Calculated properties

Cr$_2$Nb$_3$O$_{12}$ (space group P2$_1$2$_1$2) by r²SCAN => net magnetic moment μ 0.18 Bohr magnetons per atom
RbAlMo2O8 (space group P-3m1) by r²SCAN+rVV10 => net magnetic moment μ 0.00 Bohr magnetons per atom